We ran one-shot HSE06 on r²SCAN+rVV10 orbitals and geometries on an unsupported 12-cation-layer Hf₀.₅Zr₀.₅O₂ (101) slab cleaved from the centrosymmetric orthorhombic Pbcn phase (indexed on a 4.9 × 5.7 × 5.2 Å cell, Hf and Zr in alternate planes, bare) (remark: not checked against measurements; the k-mesh can miss a band edge) and found that its electron affinity (EA) from the bulk conduction band minimum, higher-vacuum-level face is 1.74 eV and its electron affinity from the bulk CBM at the surface with the lower vacuum level is 1.67 eV.

When an unsupported 6-cation-layer ZrO₂ (010) slab cleaved from the antipolar Pbca phase (indexed on a 10.1 × 5.3 × 5.1 Å cell, bare) is calculated with r²SCAN+rVV10 (remark: not checked against measurements; the k-mesh can miss a band edge), the bulk-referenced electron affinity (average of the two surfaces) is 4.58 eV.

We ran r²SCAN+rVV10 on an unsupported 4-cation-layer HfO₂ (211) slab cleaved from the antipolar Pbca phase (indexed on a 10.0 × 5.2 × 5.0 Å cell, bare) (remark: not checked against measurements; the k-mesh can miss a band edge) and found that its bulk-referenced electron affinity (average of the two surfaces) is 2.74 eV.